Simulation summary

| formula | theory | remark | migration energy of the Re–vacancy pair on Ru sites along [1-100] [eV] | migration energy of the Re–vacancy pair on Ru sites along [11-2-6] [eV] |
|---|---|---|---|---|
| Re grain-boundary diffusion in the (11-21)[1-100] symmetric tilt GB of HCP Ru | r2SCAN | this method missed its lab check | 1.50 | 1.56 |